Cr2O3(010) (space group Immm), 7.7 Å thick film
functional: LDA+U
remark: not the ground state; doubtful: it includes the strain energy of another functional's geometry
surface energy per unit area: 1.51 J m⁻²

O4SrTe(001) (space group P2/c), 10.6 Å thick film
functional: LDA
remark: doubtful: it includes the strain energy of another functional's geometry
surface energy per unit area: 0.89 J m⁻²

La3CSb (space group P63/mmc), (10-10) surface, 18.1 Å film
functional: r2SCAN
surface energy per unit area: 0.58 J m⁻²

CeFS(001) (space group P4/nmm), 13.8 Å thick film
functional: PBEsol+SOC
surface energy per unit area: 0.59 J m⁻²

Ga3RuSr2(10-10) (space group P63/mmc), 14.9 Å thick film
functional: PET-OMAD-S (machine-learned potential)
surface energy per unit area: 0.60 J m⁻²

eta-N2Ti3(11-20), 7.5 Å thick film
functional: r2SCAN
surface energy per unit area: 2.85 J m⁻²

NbNiTa(100) (space group Fddd), 6.3 Å thick film
functional: r²SCAN+SOC
remark: doubtful: it includes the strain energy of another functional's geometry
surface energy per unit area: 2.62 J m⁻²

Ag3Te2 (space group P-421m), (001) surface, 10.2 Å film
functional: r²SCAN+SOC
remark: doubtful: it includes the strain energy of another functional's geometry
surface energy per unit area: 0.26 J m⁻²

C54 TiGe2 (space group Fddd), (001) surface, 10.9 Å film
functional: r²SCAN+rVV10
remark: doubtful: it includes the strain energy of another functional's geometry
surface energy per unit area: 1.84 J m⁻²

Au4BiPd4(100) (space group I4/mmm), 8.7 Å thick film
functional: r²SCAN+SOC
surface energy per unit area: 1.30 J m⁻²

SnTi2(001) (space group I4/mmm), 18.0 Å thick film
functional: BEEF-vdW
surface energy per unit area: 2.65 J m⁻²

perovskite CaO3Ru(001), 10.6 Å thick film
functional: PBEsol
remark: doubtful
surface energy per unit area: 1.35 J m⁻²